Computed values

reaction Ni(iPr-amd)2* → Ni(iPr-amd)* + iPr-amd* on Al/Ni-terminated NiAl(110) precovered with 3.0 C2H5 per nm², 1.64 nm² cell, iPr-amd: N,N'-diisopropylacetamidinate by RPBE//rev-vdW-DF2 (remark: the surface itself rearranges; the clean surface was searched harder than the layer; DFT didn't follow the whole path; it binds differently on the clean surface) => change in transition-state energy from the clean surface, with both energies relative to the gas 1.90 eV
the reaction (CH3)3CNH2* → CH3C(CH2)(CH3)NH2* + H* on Ru(0001) precovered with 2.5 acac per nm², 1.59 nm² cell, acac: acetylacetonate by optB88-vdW//rev-vdW-DF2 (remark: the same calculation in rev-vdW-DF2 missed its lab check on clean surfaces' barriers; the clean surface's cell may differ in width) => change in transition-state energy from the clean surface, with both energies relative to the gas 0.13 eV
reaction Rh(acac)(cod)* → Rh(CH3C(O)CHC(CH2)O)(cod)* + H* on Rh(211) precovered with 11.2 B per nm², 1.78 nm² cell, acac: acetylacetonate, cod: 1,5-cyclooctadiene by RPBE//rev-vdW-DF2 (remark: the surface itself rearranges; the clean surface was searched harder than the layer; it binds differently on the clean surface) => change in transition-state energy from the clean surface, with both energies relative to the gas 0.33 eV
splitting of surface-bound Si₂H₆ into adsorbed SiH₃SiH₂ and one hydrogen adatom on the silicon-terminated (110) face of Mo₃Si precovered with 5.9 iodine atoms per square nanometer, slab area 1.35 × 10⁻¹⁴ cm² per cell by RPBE//rev-vdW-DF2 (remark: getting through the layer probably has a higher barrier; it binds differently on the clean surface) => change in transition-state energy from the clean surface, with both energies relative to the gas 1.95 eV
reaction HCOOH* → HCO* + OH* on Ir(111) precovered with 1.9 hfac per nm², 1.61 nm² cell, hfac: hexafluoroacetylacetonate by r2SCAN+rVV10//rev-vdW-DF2 (remark: the same calculation in rev-vdW-DF2 missed its lab check on clean surfaces' barriers; the clean surface's cell may differ in width) => change in transition-state energy from the clean surface, with both energies relative to the gas -0.03 eV
splitting of surface-bound SiH₂Cl₂ into adsorbed SiH₂Cl and one chlorine adatom on the silicon-terminated (10-12) face of TaSi₂ precovered with 17.7 tantalum atoms per square nanometer, slab area 1.53 × 10⁻¹⁴ cm² per cell by optB88-vdW//rev-vdW-DF2 (remark: the same calculation in rev-vdW-DF2 missed its lab check on clean surfaces' barriers; the layer has a lower arrangement that the search missed; the surface itself rearranges; the clean surface's value is doubtful; further bonds break past the saddle) => change in transition-state energy from the clean surface, with both energies relative to the gas -3.01 eV
splitting of surface-bound AlH(CH₃)₂ into surface-bound Al(CH₃)₂ and H on the Al/Rh-terminated (110) face of RhAl already carrying 5.9 adsorbed chlorine atoms per square nanometer, slab area 1.01 × 10⁻¹⁴ cm² per cell by RPBE//rev-vdW-DF2 (remark: the layer rearranges into a higher form than its reference, and a lower one may exist; the clean surface's value is doubtful) => change in transition-state energy from the clean surface, with both energies relative to the gas 0.74 eV
reaction Mo(CH2CHCH2)Cp(CO)2* + O* → MoCp(CO)2* + CH2CH(CH2)O* on Mo(110) precovered with 4.6 O per nm², slab area 1.75 × 10⁻¹⁴ cm² per cell by optB88-vdW//rev-vdW-DF2 (remark: the same calculation in rev-vdW-DF2 missed its lab check on clean surfaces' barriers; only an estimate, as no saddle converged; the clean surface's cell may differ in width; the clean surface's value is doubtful) => change in transition-state energy from the clean surface, with both energies relative to the gas 1.04 eV
SiH₃CH₃* → SiH₂CH₃* + H* on Si-terminated PtSi(011) (b < a < c) with 15.8 Si nm⁻² preadsorbed, slab area 1.58 × 10⁻¹⁴ cm² per cell by rev-vdW-DF2 (remark: this method missed its lab check on clean surfaces' barriers; the surface itself rearranges; the search may have missed a lower arrangement of the layer; it binds differently on the clean surface) => change in transition-state energy from the clean surface, with both energies relative to the gas 0.35 eV
reaction Co(iPr-amd)2* → Co(CH3CH(CH3)NC(CH2)NCH(CH3)CH3)(iPr-amd)* + H* on Si-terminated CoSi2(111) precovered with 4.0 I per nm², 1.49 nm² cell, iPr-amd: N,N'-diisopropylacetamidinate by optB88-vdW//rev-vdW-DF2 (remark: the same calculation in rev-vdW-DF2 missed its lab check on clean surfaces' barriers; it binds differently on the clean surface) => change in transition-state energy from the clean surface, with both energies relative to the gas 1.68 eV
adsorbed SiH₂I₂ → adsorbed SiH₂I + adsorbed I on Co/Si-terminated CoSi(100) bearing 2.6 acac ligands per nm², 1.56 nm² cell, acac: acetylacetonate by optB88-vdW//rev-vdW-DF2 (remark: the same calculation in rev-vdW-DF2 missed its lab check on clean surfaces' barriers; the clean surface's cell may differ in width) => change in transition-state energy from the clean surface, with both energies relative to the gas 1.23 eV
reaction Ni(CH2CHCH2)(Cp)* → Ni(cyclo[CCHCHCHCH])(CH2CHCH2)* + H* on Ni/Si-terminated NiSi(111) precovered with 5.2 Cl per nm², slab area 1.16 × 10⁻¹⁴ cm² per cell by r2SCAN+rVV10//rev-vdW-DF2 (remark: the same calculation in rev-vdW-DF2 missed its lab check on clean surfaces' barriers; the layer rearranges into a higher form than its reference, and a lower one may exist; the search may have missed a lower arrangement of the layer; it binds differently on the clean surface) => change in transition-state energy from the clean surface, with both energies relative to the gas 1.36 eV